First-principles data

Compound	Symmetry	Theory	Absorption cross section per particle volume (C_abs/V) for a small sphere immersed in water, 400 to 700 nm [μm²/μm³]	Absorption cross section per particle volume (C_abs/V) for a small sphere immersed in water, 700 to 1350 nm [μm²/μm³]
Cu2SiZn	R-3m, no. 166	r²SCAN	9.7	3.1
ordered YIn0.75Al0.25	P4/mmm, no. 123	r²SCAN	14	3.6
Ca3Pt3Zn	Cmcm, no. 63	r²SCAN	25	7.3
Ga11Sr3	Immm, no. 71	r²SCAN	12	4.5